DFT results

* SrSe₂ (No. 140), hole carriers: r2SCAN with spin–orbit coupling (remark: The undoped crystal's own electrons and holes change the coefficient by 10 μV/K or more up to 10¹⁸ per cm³ at 900 K, and the second set's often at heavier doping and lower temperature too. Those values hang on the gap, and on giving electrons and holes the same relaxation time. r2SCAN usually makes a gap too narrow. HSE06 gives these bands a gap of 1.47 eV) (S²σ/τ)_max at T = 300 K 4.2 ×10¹⁰ W/(m K² s), (S²σ/τ)_max at T = 600 K 12 ×10¹⁰ W/(m K² s), (S²σ/τ)_max at T = 900 K 24 ×10¹⁰ W/(m K² s)